Calculated properties

Compound, System, Theory, Remark, ¹⁷O quadrupolar coupling constant C_Q [MHz]
InGaZnO4 in the amorphous phase, "O atom (bonded to 1 In, 2 Ga and 1 Zn; 3.44 Å from the defect) at interstitial H (charge +1; as a hydroxyl; nearest metals Zn at 2.2 Å, Ga at 2.4 Å, In at 2.7 Å, Ga at 2.8 Å and In at 2.9 Å)", LAK on r2SCAN geometries, such values missed their lab check; a learned potential made the glass, -2.31